Simulation summary

SiIOH(ads) → SiOH(ads) + I(ads) on Si-terminated tetragonal MoSi2(112) by optB88-vdW//rev-vdW-DF2 (remark: not checked against measurements; the surface itself rearranges) → surface reaction energy ΔE, each adsorbate in its own cell -0.15 eV
reaction Sc(acac)2* + H* → Sc(acac)* + Hacac* on Sc/Si-terminated ScSi(010) (axes c < a < b), Hacac: acetylacetone (enol), acac: acetylacetonate by RPBE//rev-vdW-DF2 (remark: this method puts whole depositions too far uphill; the program warned about an electronic state) → surface reaction energy ΔE, each adsorbate in its own cell 2.48 eV
organosilicate glass (SiCOH) with one methyl group to three Si (modelled as Si30C10O55H30), reaction Si-CH3 + H2 → Si-H + CH4 of one molecule with one Si-CH3 bond, at one 1.84 Å bond picked for a low transition state, with the attacked Si bonded to 3 O and 1 C, and the leaving C to 3 H and 1 Si at angles of 109°, 110° and 115° to the bond by PBE0-D3(BJ) on r2SCAN+rVV10 geometries (remark: the same calculation in r2SCAN+rVV10 missed its lab check on reaction energies; the glass is a bond-switching model) → reaction energy (relative to the gas-phase molecule and pristine glass, by-product in the gas phase, negative if exothermic) -0.15 eV
splitting of surface-bound SiCl2OC(CH3)(CHC(CH3)(O)) into surface-bound acac and SiCl2 fragments on the RhSi(011) slab terminated by silicon (structure type MnP, cell edges b < a < c), acac: acetylacetonate by r2SCAN+rVV10//rev-vdW-DF2 (remark: not checked against measurements) → surface reaction energy ΔE, each adsorbate in its own cell 0.38 eV
Si(111) whose top-layer Si atoms each carry one H, etch step (*Si)SiCl3 → *SiCl + SiCl2(g) (SiCl2 leaving), 1.15 nm² cell by rev-vdW-DF2//r2SCAN+rVV10 (remark: not checked against measurements) → E_rxn to the adsorbed product state 1.41 eV
loss of one H atom from adsorbed HCN to the surface, forming CN* and H*, on Si-terminated Mo3Si(110) by rev-vdW-DF2 (remark: not checked against measurements) → surface reaction energy ΔE, each adsorbate in its own cell 0.75 eV
clean Si(001)-2×1 with +1.5% in-plane biaxial strain, reaction In (second layer) + Si (top layer) → In (top layer) + Si (second layer) (direct exchange between the top two layers; the two bonded atoms swap places directly, with no adatom or vacancy to help), 2.44 nm² cell by rev-vdW-DF2//r2SCAN+rVV10 (remark: not checked against measurements) → Δ_rE -0.55 eV
the reaction Mo(CO)2* → Mo(CO)* + CO* on Mo(111) by r2SCAN+rVV10//rev-vdW-DF2 (remark: this method puts whole depositions too far uphill) → surface reaction energy ΔE, each adsorbate in its own cell 0.08 eV
α-cristobalite SiO2 cut along the (101) plane and hydroxylated to 4.9 Q³ Si–OH groups per nm², etch step (*CH2)SiF2(CH3) + HF(g) + NH3(g) → *CH3 + NH3(g) + SiF3(CH3)(g) (HF breaking the last Si-C back bond, with NH3 as the proton's relay), 1.63 nm² cell by HSE06-D3(BJ)//r2SCAN+rVV10 with a CCSD(T) cluster correction (remark: not checked against measurements) → ΔE_rxn with reactants and products at infinite separation -1.14 eV, reaction energy before product desorption (relative to isolated reactants) -2.14 eV, E(both gaseous products desorbed) − E(both adsorbed) 1.00 eV
bare tetragonal W2N(001), of the β-Mo2N type, etch step Cl2(g) → Cl (on 1 W) + Cl (on 2 W) (Cl2 breaking its Cl-Cl bond), 1.46 nm² cell by rev-vdW-DF2//r2SCAN+rVV10 (remark: not checked against measurements; its electronic state is in doubt; the surface is metastable, as it has a lower form) → energy of the product relative to the separated reactants -5.64 eV
Si2N2O glass, reaction Si-O + HBr → Si-Br + H-O of one molecule with one Si-O bond, at one 1.62 Å bond picked for a low transition state, with the attacked Si bonded to 2 O and 2 N, and the leaving O to 2 Si at an angle of 120° to the bond by r2SCAN+rVV10 (remark: this method missed its lab check on reaction energies; a learned potential made the glass; the attacked bond doesn't fully break) → ΔE_rxn (vs. free molecule + empty glass, negative = favourable) 0.59 eV
bare W(110), reaction [C3H7O]* + HfCp(NMe2)3 → NMe2* + [C3H7O]Hf(C5H5)(NMe2)2 (HfCp(NMe2)3 = (cyclopentadienyl)tris(dimethylamido)hafnium) at a full inhibitor layer of isopropanol (bound by iPrOH → C3H7O* + ½ H2; 4.0 per nm²), less one molecule per cell,, 1.48 nm² cell by optB88-vdW//r2SCAN+rVV10 (remark: not checked against measurements) → final-state energy with products adsorbed, relative to reactants at infinite separation -0.84 eV, reaction energy between isolated reactants and isolated products 0.19 eV
bare TiN(100), reaction [C4H9S]* + WCl5 → Cl* + [C4H9S]WCl4 at a full inhibitor layer of butanethiol (bound by BuSH → C4H9S* + ½ H2; 5.6 per nm²), less one molecule per cell,, 1.78 nm² cell by r2SCAN+rVV10 (remark: not checked against measurements; other bonds change too; the reference layer relaxed to a lower form) → reaction energy between isolated reactants and isolated products 0.03 eV
Cu(111) with 1.1×10¹⁴ Cl/cm² on its terrace, etch step *CuCl + *Cl → CuCl2(g) (the Cu is an adatom, and takes Cl from the terrace), 0.88 nm² cell by RPBE//r2SCAN+rVV10 (remark: not checked against measurements) → E_rxn to the adsorbed product state -0.27 eV
decomposition of surface-bound C2H4 to 2 surface-bound CH2 fragments on aluminum/cobalt-terminated CoAl(110) by r2SCAN+rVV10//rev-vdW-DF2 (remark: not checked against measurements; the slab's lower magnetic state isn't used) → surface reaction energy ΔE, each adsorbate in its own cell 0.45 eV
the reaction Al(CH3O)* → Al* + CH3O* on Al-terminated Al3Ta(110) by r2SCAN+rVV10//rev-vdW-DF2 (remark: this method puts whole depositions too far uphill) → surface reaction energy ΔE, each adsorbate in its own cell -0.30 eV
InP (110) surface, otherwise clean, reaction C2H5* → H* + C2H4(g) (β-hydride elimination; the group's β H atom goes to a surface P atom that is bonded to its site) at two bonded surface atoms (In-C2H5 and bare P), 1.47 nm² cell by r2SCAN+rVV10 (remark: not checked against measurements; the reference surface relaxed to a lower form) → net reaction energy to the desorbed, separated products 0.74 eV, reaction energy ΔE before by-product desorption, products adsorbed 0.49 eV, desorption energy E_des (gaseous product) 0.25 eV
reaction Al(acac)(CH3)* → Al(acac)* + CH3* on Al-terminated θ-CuAl2(001), acac: acetylacetonate by RPBE//rev-vdW-DF2 (remark: this method puts whole depositions too far uphill; the surface itself rearranges) → surface reaction energy ΔE, each adsorbate in its own cell 0.91 eV
a-InGaZnO4 (6.9 OH/nm²), reaction O-H* + HfCl4 → O-HfCl3* + HCl at a full inhibitor layer of (dimethylamino)trimethylsilane (bound by SiMe3(NMe2) + H* → SiC3H9* + C2H7N; 3.4 per nm²), 1.16 nm² cell by rev-vdW-DF2//r2SCAN+rVV10 (remark: not checked against measurements; a product has no bond to the surface, and might desorb; a surface atom is drawn up, over an unknown barrier; one patch of a glass that a learned potential made; the slab has a lower form) → reaction energy between isolated reactants and isolated products 0.88 eV
bare Ru(0001) slab, reaction SiMe2(NMe2)2 → SiMe2(NMe2)* + NMe2* (SiMe2(NMe2)2 = bis(dimethylamino)dimethylsilane), 1.01 nm² cell by r2SCAN+rVV10 (remark: not checked against measurements) → final-state energy with products adsorbed, relative to reactants at infinite separation -2.41 eV
amorphous Si3N4 with F and NH surface densities of 4.3 and 4.3 nm⁻², respectively, etch step (*N)2SiF2 + CH3F(g) → (*N)SiF3 + *N(CH3) (CH3F breaking the Si-N back bond; once the site has reacted with 1 HF), at the Si that starts bonded to F at 1.58, F at 1.58, N at 1.72 and N at 1.74 Å, whose 1.72 Å bond breaks, 1.16 nm² cell by rev-vdW-DF2//r2SCAN+rVV10 (remark: not checked against measurements; its edge-sharing tetrahedra may be unusually reactive; one patch of a glass that a learned potential made; one site of one small amorphous model; the surface is metastable, as it has a lower form) → energy change on forming the product from the separated reactants -0.91 eV
the reaction CH2OH* → HCHO* + H* on Al-terminated γ-TiAl(110) by optB88-vdW//rev-vdW-DF2 (remark: not checked against measurements) → surface reaction energy ΔE, each adsorbate in its own cell -1.53 eV
a-HfO2 with 6.7 OH/nm², etch step *Hf + *OH + HF(g) → *Hf-F + H2O(g) (HF turning OH into H2O), 1.19 nm² cell by r2SCAN+rVV10 (remark: not checked against measurements; one patch of a glass that a learned potential made; other bonds change too) → ΔE (separated reactants → separated products) -0.58 eV, ΔE from separated reactants to adsorbed products, prior to desorption -1.55 eV
CH2C* dissociation into CH2* and C* on the Ni/Si-terminated NiSi(111) surface by optB88-vdW//rev-vdW-DF2 (remark: not checked against measurements; the surface itself rearranges) → surface reaction energy ΔE, each adsorbate in its own cell 0.37 eV
otherwise clean Si0.5Ge0.5(001)-2×1, strained to the lattice of Si (−2.0%), reaction SiCl2* → SiCl* + Cl* (decomposition of an adsorbed fragment; the group's Cl moves to a surface Ge atom that is bonded to its site) bridging neighbouring atoms of two dimers in one row (Si and Si), 2.36 nm² cell by r2SCAN+rVV10 (remark: not checked against measurements; one random arrangement of the alloy; the reference surface relaxed to a lower form) → Δ_rE 0.17 eV
loss of one H atom from adsorbed CH2CHCHC to the surface, forming CHCHCHC* and H*, on Si-terminated CoSi2(111) by optB88-vdW//rev-vdW-DF2 (remark: not checked against measurements) → surface reaction energy ΔE, each adsorbate in its own cell -0.04 eV
reaction CpH* → (Cp)* + H* on Si-terminated PtSi(011) (axes b < a < c) by rev-vdW-DF2 (remark: not checked against measurements) → surface reaction energy ΔE, each adsorbate in its own cell 0.33 eV
Cu2O(100) model of the Cu native oxide, with 5.6 bridging OH sites per nm², reaction WCl5 → WCl4* + Cl* (with one of the surface's O pulled off it and onto the W, so that the unit has no bond to the surface), 1.43 nm² cell by optB88-vdW//r2SCAN+rVV10 (remark: not checked against measurements; other bonds change too) → final-state energy with products adsorbed, relative to reactants at infinite separation -2.15 eV
the reaction TiF2* + H* → TiF* + HF* on Si-terminated C54-TiSi2(111) by optB88-vdW//rev-vdW-DF2 (remark: this method puts whole depositions too far uphill) → surface reaction energy ΔE, each adsorbate in its own cell 1.27 eV
the reaction Zn(C2H5)F* → ZnF* + C2H5* on Rh(111) by rev-vdW-DF2 (remark: this method puts whole depositions too far uphill) → surface reaction energy ΔE, each adsorbate in its own cell -0.57 eV
Ir–I bond breaking in IrI* to yield Ir* and I* on Si-terminated IrSi(011) (crystal axes b < a < c) by r2SCAN+rVV10//rev-vdW-DF2 (remark: this method puts whole depositions too far uphill) → surface reaction energy ΔE, each adsorbate in its own cell 0.61 eV
loss of one F atom from adsorbed Al(C2H5)2F to the surface, forming Al(C2H5)2* and F*, on Al-terminated Al3Ti(110) by RPBE//rev-vdW-DF2 (remark: this method puts whole depositions too far uphill) → surface reaction energy ΔE, each adsorbate in its own cell 0.19 eV